crystal, space group, system, method, result
Ge5SiN8, #82, "neutral native nitrogen interstitial, 28-atom simulation cell", DFT-PBE, net spin magnetization integrated over the cell 1 Bohr magnetons; largest on-site spin moment 0.181 Bohr magnetons
NbTaNa2O6, #5, "mercury-on-sodium substitution (site 2 of 2), 16.7% Hg-doped", DFT-PBE, a 5.247 Å; unit-cell edge length b 9.748 Å; unit-cell parameter c 5.779 Å; mean dopant–neighbour distance over the 7 closest atoms 2.615 Å; atomic volume change ΔΩ/Ω_0 4.453 %